{"compound": "isolated tantalum adatom on the (100) surface of copper subjected to 1.5% tensile biaxial strain", "method": "transition-state theory on PBEsol with r2SCAN+rVV10's prefactor", "remark": "not checked against measurements; functionals disagree on its spin; the prefactor is assumed, and may be tenfold off", "site-exchange rate per path with a top-layer atom, 25 °C [s⁻¹]": 2.1e+06, "site-exchange rate per path with a top-layer atom, 100 °C [s⁻¹]": 3.3e+07, "site-exchange rate per path with a top-layer atom, 250 °C [s⁻¹]": 8.1e+08, "site-exchange rate per path with a top-layer atom, 400 °C [s⁻¹]": 4.7e+09}
{"compound": "a single Al adatom on Al(111) with Mo in a quarter of its top layer", "method": "transition-state theory on RPBE with PBEsol's prefactor", "remark": "not checked against measurements; the added element's arrangement is assumed; the prefactor is assumed, and may be tenfold off", "site-exchange rate per path with a top-layer atom, 25 °C [s⁻¹]": 6.3e+10, "site-exchange rate per path with a top-layer atom, 100 °C [s⁻¹]": 1.4e+11}